First-principles data

monoclinic IGZO (InGaZnO4) (#10), substitutional chromium impurity at the gallium site (Cr(Ga)), Ga and Zn ordered in rows, charge 0, spin 3/2, about Cs symmetry, nucleus: Ga with 5 O at 1.90 to 2.14 Å, 3.06 Å from the atom with the most spin / HSE (remark: the isotropic part lacks core polarization) / ⁶⁹Ga isotropic hyperfine coupling 27.6 MHz / anisotropic part (A∥ − a_iso)/2 of the ⁶⁹Ga hyperfine interaction 1.14 MHz
S substituting for Si at the coincidence interface of Si-terminated NiSi2(111) with Si-terminated 3C-SiC(111), substituting on the most open Si site, one solute atom per 1.13 nm², matched at 9:13 surface cells, rotated by 13.9°, SiC strained by 2.9% and 2.9% / r²SCAN (remark: not checked against measurements; an idealized interface, with no sites tried inside the SiC) / segregation energy relative to a substitutional site in bulk NiSi2 (negative = favorable segregation) -1.28 eV